First-principles data

an AlB2-type zirconium diboride(10-11) slab (space group P6/mmm) was studied in r²SCAN+rVV10, where its surface energy per unit area equals 3.2 J/m^2. Within the study of adsorption in HSE06+D4 (starting from r²SCAN's structures), a Sr4Sb2Te(100) slab (space group I-42d) (remark: at this coverage) is found to have a H adsorption energy (HSE06+D4) of 0.68 eV. SnSiO4 (space group Cmcm) was studied in HSE06, where its calculated Eg (direct) equals 3.93 eV. Ag3ScCl6 (space group R-3) was studied in r²SCAN+rVV10, where its cell volume per atom equals 23 Å³/atom. Within BEEF-vdW, Zr3Al3C (space group Fd-3m) (compare: mixture) is found to have a formation energy calculated with the BEEF-vdW functional of -0.570 eV/atom, a BEEF-vdW ensemble standard deviation of the formation energy of 0.060 eV/atom, a spread in the energy relative to the mixture of competing phases of 15 meV per atom and a fraction of the ensemble in which it is lower in energy than the mixture of competing phases of 0.00 %. LaMg3Rh (space group P21/m) was studied in r2SCAN, where its formation energy equals -0.4 eV/atom. Within r²SCAN+rVV10, against HSE06's band edges, Au_Al in Al2BiP (space group I-42d) is found to have an acceptor transition level relative to the valence band maximum of 0.62 eV and a depth of the defect's deepest level from the nearer band edge of 0.62 eV. CdBeTe2 (space group Pna21) was studied in r²SCAN+rVV10, where its density equals 5.61 g/cm3, its energy relative to competing phases equals 18 meV per atom and its cohesive energy equals 3.01 eV/atom. Within r²SCAN+rVV10, a MgPtIn(201) slab (space group Pnma) (remark: perhaps lowered by a distortion) is found to have a surface energy per unit area of 1.2 J/m^2. Bi on Se's site in Ag2In2Se3S (space group C2) was studied in the study of a defect in DD-RSH-CAM (with r²SCAN+rVV10's lattice and size correction), where its DD-RSH-CAM donor transition level below the conduction band minimum equals 1.12 eV, its EA − E_VBM of the defect (DD-RSH-CAM) equals 1.33 eV and its DD-RSH-CAM depth of the defect's deepest level from the nearer band edge equals 0.36 eV. The (101) surface of Ti4TaAl3 (space group I4/mcm) was studied in r2SCAN, where its electron work function equals 4.0 eV. a RbYP2O7(110) slab (space group P21/c) was studied in r2SCAN, where its surface energy per unit area equals 0.5 J/m^2. OsSbS (space group P21/c) was studied in r2SCAN, where its K0 equals 160 GPa. Mg31Ru32AsP32 (space group Cm) was studied in r2SCAN, where its cell volume per atom equals 15 Å³/atom. Within r²SCAN+U, neutral Va_O in double perovskite Ba2NiMoO6 (space group Fm-3m) (μ_O at the O-rich limit) is found to have an E_form of 4.8 eV. Within r²SCAN+rVV10, InSb2Te4 (space group R-3m) is found to have a K0 of 34 GPa. an YMoO3(121) slab (space group Pnma) was studied in r2SCAN, where its surface energy per unit area equals 1.6 J/m^2. Within r2SCAN, dilute-limit N incorporation in V4GaC3 (space group P63/mmc) is found to have a solution energy of N on the C site of -1.36 eV, a solution energy of N on the C site at saturation of 0.19 eV and a relaxation volume of N on the C site of 0.0 Å³. Within r2SCAN, Pt3BiSbSe2 (space group C2/m) is found to have a cell volume per atom of 22 Å³/atom. Within r²SCAN+rVV10, La2Bi4O9 (space group C2) is found to have a cell volume per atom of 17 Å³/atom. PbFeGe3O7(OH)2·H2O (space group P21/m) was studied in r²SCAN+U, where its formation energy equals -1.6 eV/atom. Within DD-r²SCANH with spin-orbit coupling, ZnBe2Se3 (space group Cc) is found to have a bandgap difference (lowest direct − fundamental, DD-r2SCANH) of 0.42 eV. Within HSE06, as a correction to r²SCAN+rVV10, the (010) face of Li2BeSiO4 (lithium beryllium silicate) (space group Pc) is found to have a HSE06-calculated ionization energy (IE) of 7.90 eV and an electron affinity χ calculated with HSE06 of -0.18 eV. Within HSEsol, Mg4RuIn8Sn3As16 (space group I-4m2) is found to have a density of 5.17 g/cm3 and an energy relative to competing phases of 102 meV per atom.